Calculated properties

compound & space group & system & functional & remark & r2SCAN dissociative adsorption energy of H2 (adjacent fragments) [eV] \\
\hline
Cr2GaN & P63/mmc & (10-10) surface & r2SCAN meta-GGA & on (10−10), next to Cr and Ga & -0.30 \\
HoSbTe3(11-20) surface & R3m & - & r2SCAN meta-GGA & on (11−20), nearest to Sb and Te & 0.13 \\